Calculations on SrIrSi [P2_13, No. 198] with HSEsol yield a DOS near E_F (about ±0.4 eV) of 0.497 states/eV per atom.

Calculations on a silver-on-nickel substitution (Ag_{Ni}) (site 3 of 5) in HfNi12Al3 [P4/mmm, No. 123] (8.33% Ag doping) with PBEsol yield a DOS near E_F (about ±0.4 eV) of 0.812 states/eV per atom, an electron spin polarization in an energy window around E_F of -10.93 %, a net spin magnetisation per cell of 0.857 Bohr magnetons and a maximum site-projected spin moment of 0.175 Bohr magnetons.

Calculations on P substituting for Se (site 1 of 6) in NbMo3Se6Te2 [P1] (1 in 12) with HSE06+D3(BJ) (remark: doubtful: the average over energy may be far from the value at the Fermi level itself, and can even change the other way) yield a DOS near E_F (about ±0.4 eV) of 0.243 states/eV per atom.

Calculations on a silicon-on-zinc substitution (Si_{Zn}) in tetragonal spinel ZnV2O4 (substituted fraction x = 1/4) with PBEsol (remark: not the ground state; doubtful) yield a DOS near E_F (about ±0.4 eV) of 0.427 states/eV per atom, an electron spin polarization in an energy window around E_F of 53.24 %, a net spin magnetisation per cell of 7.807 Bohr magnetons and a maximum site-projected spin moment of 1.659 Bohr magnetons.

With r²SCAN+SOC, we obtain for a neutral silver antisite on the magnesium site (Ag_{Mg}) in MgAu5Ag2 [C2/m, No. 12] (cell size N_atoms = 32) a DOS near E_F (about ±0.4 eV) of 0.283 states/eV per atom.

Calculations on a molybdenum-on-iron substitution (Mo_{Fe}) in FeCo2AlC [P2/m, No. 10] (substituted fraction x = 1/6) with LDA yield a DOS near E_F (about ±0.4 eV) of 1.009 states/eV per atom, an electron spin polarization in an energy window around E_F of -18.11 %, a net spin magnetisation per cell of 5.849 Bohr magnetons and a maximum site-projected spin moment of 0.490 Bohr magnetons.

With r²SCAN+rVV10, we obtain for a neutral Se vacancy in AgCu2SnSe4 [I-42m] (32-atom cell) a DOS near E_F (about ±0.4 eV) of 0.511 states/eV per atom.

With HSE06, we obtain for Ti4PdS8 [C2/m] a DOS near E_F (about ±0.4 eV) of 0.187 states/eV per atom.

Calculations on a neutral aluminum vacancy (V_{Al}) in Ca2RhAl3 [R-3m, No. 166] (cell size N_atoms = 24) with r²SCAN+SOC yield a DOS near E_F (about ±0.4 eV) of 0.500 states/eV per atom.

With PBEsol, we obtain for an indium-on-tin substitution (In_{Sn}) in Ca3PtGa3Sn2 [P31m, No. 157] (substituted fraction x = 1/6) a DOS near E_F (about ±0.4 eV) of 0.411 states/eV per atom.

With HSE06, we obtain for a neutral Ni vacancy (9-fold site) in YNi4Ga6 [P-6m2] (33-atom cell) a DOS near E_F (about ±0.4 eV) of 0.289 states/eV per atom.

Calculations on a lead-on-yttrium substitution (Pb_{Y}) in yttrium hexaboride [Pm-3m, No. 221] (substituted fraction x = 1/8) with MS-PBEl yield a DOS near E_F (about ±0.4 eV) of 0.124 states/eV per atom.

Calculations on BaRhIrSn2 [I-4m2, No. 119] with PBEsol yield a DOS near E_F (about ±0.4 eV) of 0.467 states/eV per atom.

With HSEsol, we obtain for Pt3Al [Pm-3m] a DOS near E_F (about ±0.4 eV) of 0.478 states/eV per atom.

Calculations on Nb3Au2 [I4/mmm, No. 139] with TASK yield a DOS near E_F (about ±0.4 eV) of 0.577 states/eV per atom.

With HSE06, we obtain for LaPt4CuGa2 [R-3m, No. 166] a DOS near E_F (about ±0.4 eV) of 0.333 states/eV per atom.

With HSE06, we obtain for a silicon-on-carbon substitution (Si_{C}) in cubic titanium carbide (substituted fraction x = 1/27) a DOS near E_F (about ±0.4 eV) of 0.106 states/eV per atom.

With HSE06, we obtain for Mg3YLu3Co2 [Pm, No. 6] a DOS near E_F (about ±0.4 eV) of 0.542 states/eV per atom and a mixing energy relative to Mg3Y4Co2 and Mg3Lu4Co2 in the P2/m structure of 2.970 meV/atom.

With r2SCAN, we obtain for LaNiRuAl2 [P4/nmm] a DOS near E_F (about ±0.4 eV) of 0.655 states/eV per atom.

With AM05, we obtain for SnPb2Ge2Si [Cm] a DOS near E_F (about ±0.4 eV) of 0.190 states/eV per atom.

Calculations on Zr3N2 [R-3c] with LDA yield a DOS near E_F (about ±0.4 eV) of 0.499 states/eV per atom.

With r2SCAN, we obtain for a platinum-on-copper substitution (Pt_{Cu}) in ZrCuGe [P4/nmm, No. 129] (substituted fraction x = 1/8) a DOS near E_F (about ±0.4 eV) of 0.378 states/eV per atom.

With r2SCAN, we obtain for a rhodium-on-iridium substitution (Rh_{Ir}) in Y2IrSi2 [C2/m, No. 12] (substituted fraction x = 1/6) a DOS near E_F (about ±0.4 eV) of 0.562 states/eV per atom.

Calculations on W3Mo5N4 [Pmm2] with r2SCAN yield a DOS near E_F (about ±0.4 eV) of 0.609 states/eV per atom.